Computed values

Compound, Symmetry, Case, Theory, Remark, Result
AlB₃N₂P₂, Pmm2, -, DFT (PBEsol), doubtful, mean density of states in a window of roughly ±0.2 eV centred on E_F 0.107 states/eV per atom
Cu₇Ni, Fm3̄m, "under biaxial strain of -2.4% in the (001) plane, other dimensions fixed", DFT (PBEsol), -, mean density of states in a window of roughly ±0.2 eV centred on E_F 0.318 states/eV per atom; strain energy per atom 16.83 meV/atom; half-trace of the in-plane stress tensor (compression negative) -10.21 GPa
TiNb2TaC4, P2/m, -, DFT (r2SCAN), -, mean density of states in a window of roughly ±0.2 eV centred on E_F 0.331 states/eV per atom
PtCu₅, R3̄m, -, rev-vdW-DF2, -, mean density of states in a window of roughly ±0.2 eV centred on E_F 0.428 states/eV per atom